DFT results

Q: What does DFT (r2SCAN) give for RhPt3Bi4 (space group P2/m)?
A: The colour CIELAB (L*) is 85, the colour CIELAB (a*) is 1, the colour CIELAB (b*) is 7 and the colour CIELAB (C*) is 7.

Task: estimate the DFT (r2SCAN) result for BaCuAuSn2 (space group I-4m2, no. 119).
Answer: colour CIELAB (L*) 76, colour CIELAB (a*) -3, colour CIELAB (b*) -3 and colour CIELAB (C*) 4

Q: What does DFT (r2SCAN) give for ZrTa2Si (space group Cmcm)?
A: The colour CIELAB (L*) is 77, the colour CIELAB (a*) is 0.00, the colour CIELAB (b*) is 3 and the colour CIELAB (C*) is 3.

Q: What does DFT (r2SCAN) give for La2RuPt3Si4 (space group P-4m2, no. 115)?
A: The colour CIELAB (L*) is 74, the colour CIELAB (a*) is 1, the colour CIELAB (b*) is 1 and the colour CIELAB (C*) is 2.

Q: What does DFT (r2SCAN) give for Mg6Si2N (space group Fm-3m, no. 225)?
A: The colour CIELAB (L*) is 80, the colour CIELAB (a*) is 3, the colour CIELAB (b*) is -5 and the colour CIELAB (C*) is 5.

Task: estimate the DFT (r2SCAN) result for RhCuZn2 (space group I4/mmm, no. 139).
Answer: colour CIELAB (L*) 79, colour CIELAB (a*) 1, colour CIELAB (b*) 8 and colour CIELAB (C*) 8

Q: What does DFT (r2SCAN) give for SrAgAl3 (space group I4mm, no. 107)?
A: The colour CIELAB (L*) is 80, the colour CIELAB (a*) is 3, the colour CIELAB (b*) is 3 and the colour CIELAB (C*) is 5.

Task: estimate the DFT (r2SCAN) result for Ti2AuZn (space group Pmmm, no. 47).
Answer: colour CIELAB (L*) 76, colour CIELAB (a*) 0.00, colour CIELAB (b*) -2 and colour CIELAB (C*) 2

Q: What does DFT (r2SCAN) give for Zr4GaC2S (space group P-6m2)?
A: The colour CIELAB (L*) is 72, the colour CIELAB (a*) is 0.00, the colour CIELAB (b*) is 2 and the colour CIELAB (C*) is 2.

Task: estimate the DFT (r2SCAN) result for CaOs4Si2 (space group Cmmm, no. 65).
Answer: colour CIELAB (L*) 78, colour CIELAB (a*) 1, colour CIELAB (b*) -4 and colour CIELAB (C*) 5

Task: estimate the DFT (r2SCAN) result for Zr4RuRh3 (space group I4/mmm, no. 139).
Answer: colour CIELAB (L*) 72, colour CIELAB (a*) 6, colour CIELAB (b*) 3 and colour CIELAB (C*) 7

Task: estimate the DFT (r2SCAN) result for MoIr5 (space group P-62m, no. 189).
Answer: colour CIELAB (L*) 85, colour CIELAB (a*) 1, colour CIELAB (b*) 1 and colour CIELAB (C*) 1

Q: What does r²SCAN+rVV10 give for TaNbSe4 (space group C2/m, no. 12)?
A: The colour CIELAB (L*) is 64, the colour CIELAB (a*) is 9, the colour CIELAB (b*) is 16 and the colour CIELAB (C*) is 19.

Task: estimate the DFT (r2SCAN) result for BaCa3Mg8 (space group R3m, no. 160).
Answer: colour CIELAB (L*) 89, colour CIELAB (a*) 0.00, colour CIELAB (b*) 18 and colour CIELAB (C*) 18

Q: What does r²SCAN+rVV10 give for ZnGaSnSb3 (space group Imm2, no. 44)?
A: The colour CIELAB (L*) is 70, the colour CIELAB (a*) is 1, the colour CIELAB (b*) is -4 and the colour CIELAB (C*) is 5.

Q: What does DFT (r2SCAN) give for HfTi2Al (space group Cmcm, no. 63)?
A: The colour CIELAB (L*) is 79, the colour CIELAB (a*) is -1, the colour CIELAB (b*) is 1 and the colour CIELAB (C*) is 1.

Task: estimate the DFT (r2SCAN) result for Sr2Al3Sn (space group R-3m, no. 166).
Answer: colour CIELAB (L*) 81, colour CIELAB (a*) 2, colour CIELAB (b*) 4 and colour CIELAB (C*) 5

Q: What does DFT (r2SCAN) give for BaCa2Ag2 (space group Cmc21, no. 36)?
A: The colour CIELAB (L*) is 83, the colour CIELAB (a*) is 7, the colour CIELAB (b*) is 9 and the colour CIELAB (C*) is 11.

Q: What does DFT (r2SCAN) give for CaRhIrGa2 (space group I-4m2, no. 119)?
A: The colour CIELAB (L*) is 77, the colour CIELAB (a*) is 1, the colour CIELAB (b*) is 2 and the colour CIELAB (C*) is 2.

Q: What does DFT (r2SCAN) give for Pt4AgZn5 (space group P4/mmm, no. 123)?
A: The colour CIELAB (L*) is 81, the colour CIELAB (a*) is 0.00, the colour CIELAB (b*) is 10 and the colour CIELAB (C*) is 10.

Task: estimate the DFT (r2SCAN) result for Sr2CaPd2Pt7 (space group R-3m, no. 166).
Answer: colour CIELAB (L*) 83, colour CIELAB (a*) -2, colour CIELAB (b*) 6 and colour CIELAB (C*) 7

Task: estimate the DFT (r2SCAN) result for SrCaPd4Ge2 (space group P-6m2, no. 187).
Answer: colour CIELAB (L*) 74, colour CIELAB (a*) 5, colour CIELAB (b*) 8 and colour CIELAB (C*) 9

Task: estimate the DFT (r2SCAN) result for Pt2AuAl2 (space group P4/mbm, no. 127).
Answer: colour CIELAB (L*) 80, colour CIELAB (a*) -5, colour CIELAB (b*) 1 and colour CIELAB (C*) 5

Q: What does DFT (r2SCAN) give for DyTl (space group Pm-3m, no. 221)?
A: The colour CIELAB (L*) is 84, the colour CIELAB (a*) is -2, the colour CIELAB (b*) is 0.00 and the colour CIELAB (C*) is 2.